First-principles data

Within HSE06, C36H30I2P2Pd (space group P-1) is found to have a calculated least direct gap of 2.93 eV, a calculated band gap with spin-orbit coupling of 2.71 eV and a calculated least direct gap with spin-orbit coupling of 2.74 eV.
Sr3MgNb2O9 (space group P-3m1) was studied in r²SCAN shifted to the HSE06 gap, where its refractive index at 589 nm (across c) equals 2.10 and its refractive index at 589 nm (along c) equals 2.08.